Calculated properties

C1 N3 Nb3 Ti1 (space group Pm3̄m), Si atom occupying a C lattice site, 1 in 4 by DFT-HSE06 → density of states within about 0.4 eV of the Fermi level 0.344 states/eV per atom
Al2 Co2 Ni3 (space group C2/m) by MEAM (force field) (remark: without LO-TO splitting) → highest zone-center phonon frequency 439 cm-1
Ga3 Pd2 Rh1 Sc3 (space group P6̄2m), (101̄0) slab, 12.6 Å film by DFT-r2SCAN → mean distance to the nearest neighbour 2.640 Å, distance between the film's outermost nuclei 10.81 Å, shortest distance between two atoms 2.590 Å
Co8 In1 Zr3 (space group P3m1), Pd atom occupying a Co lattice site (site 2 of 4), 1 in 24 by DFT-PBEsol → density of states within about 0.4 eV of the Fermi level 1.241 states/eV per atom, spin polarisation near the Fermi level -25.95 %, net spin moment of the cell 13.7 μB, largest spin moment on one atom 0.781 μB
Fe1 Ir2 Rh1 (space group Pmm2), neutral vacancy on the Rh sublattice, 32-atom cell by DFT-r2SCAN (remark: not the ground state) → density of states within about 0.4 eV of the Fermi level 0.970 states/eV per atom, spin polarisation near the Fermi level -1.84 %, net spin moment of the cell 27.1 μB, largest spin moment on one atom 3.269 μB
Mg2 O8 Sn5 Zn1 (space group Pmm2) by DFT-HSE06 → hole mass (harmonic mean over directions) 1.594 m_e
Ba6 F1 O5 (space group C2/m), (0 1 0) slab, 17.4 Å film by DFT-r2SCAN → mean distance to the nearest neighbour 2.607 Å, distance between the film's outermost nuclei 16.04 Å, shortest distance between two atoms 2.480 Å
wurtzite MgS, (112̄0) slab, 18.1 Å film by DFT-r2SCAN → ionization energy 6.76 eV
In1 La5 Te4 (space group I4/m), neutral vacancy on the Te sublattice, 30-atom cell by optB88-vdW → density of states within about 0.4 eV of the Fermi level 0.556 states/eV per atom
Al1 Mn1 (space group Pm3̄m), (1 1 0) slab, 6.2 Å film by HSE12s → net magnetic moment 2.00 μB/atom
In1 Se2 Y1 (space group R3m) by DFT-PBEsol → volume 27.3 Å³/atom
B2 W3 (space group P4/mbm), (1 0 1) slab, 8.4 Å film by DFT-HSE06 → density of states within about 0.2 eV of the Fermi level 0.411 states/eV per atom
As3 Ga5 In2 P4 (space group Cm), Zn atom occupying a Ga lattice site (site 2 of 5), 1 in 10 by PET-MAD-S 1.6 (machine-learned potential) → substitution energy 0.48 eV
Ag2 Al1 B1 O4 (space group I4̄) by DFT-PBEsol → formation energy -1.70 eV/atom
Ag3 Au1 Mg1 (space group Cmcm) by r2SCAN+SOC → density of states within about 0.2 eV of the Fermi level 0.287 states/eV per atom
Bi1 I1 O2 Ra1 (space group Cmcm), (1 0 0) slab, 6.2 Å film by DFT-r2SCAN → surface energy 0.64 J/m2
MgGa2SiAs4 (space group I-42m), (100) surface, 5.8 Å film by DFT-r2SCAN → mean distance to the nearest neighbour 2.446 Å, distance between the film's outermost nuclei 5.678 Å, shortest distance between two atoms 2.344 Å
Cu3 La3 Ni1 (space group C2/m), (1 0 0) slab, 10.0 Å film by HSE12s (remark: doubtful: it includes the strain energy of another functional's geometry) → surface energy 1.05 J/m2
Pb1 Se1 (space group P3̄m1), neutral vacancy on the Se sublattice, 36-atom cell, Pb-rich by PET-OMat-S (machine-learned potential) → formation energy 0.78 eV
Cu4 Ga4 In1 Mg15 (space group C2) by DFT-HSE06 → density of states within about 0.4 eV of the Fermi level 0.325 states/eV per atom
CdHgSSe (space group P3m1), (11-20) surface, 8.5 Å film by DFT-PBEsol → electron affinity 4.51 eV
post-perovskite MnGeO₃ by TPSS (remark: not the ground state) → calculated widest gap near the Fermi level 0.419 eV, calculated gap between filled and empty levels 0.419 eV
Bi2 Te3, As atom occupying a Te lattice site (site 2 of 3) in a sheet, 1 in 18 by DFT (LDA) → work function 5.34 eV
Co6 Ge6 Li1 (space group P3̄1m), Al atom occupying a Ge lattice site (site 3 of 3), 1 in 18 by DFT-r2SCAN → lattice constant a 5.001 Å, lattice constant c 7.569 Å, mean distance from the doped site to its 8 nearest neighbours 2.593 Å, change in volume per atom -0.047 %